magnesium potassium phosphate (space group P6₃, No. 173), (112̄0) surface by DFT-PBEsol -> surface energy 0.74 J m-2
Nb6IrAl (space group Pm-3), (211) surface by DFT-r2SCAN -> surface energy 2.53 J m-2
spinel magnesium ferrite, (310) surface by r2SCAN+U -> surface energy 1.48 J m-2
Al₆ClFK₄O₂₄Si₆Tl₄ (space group P23, No. 195), (201) surface by DFT-r2SCAN (remark: perhaps lowered by a distortion) -> surface energy 1.11 J m-2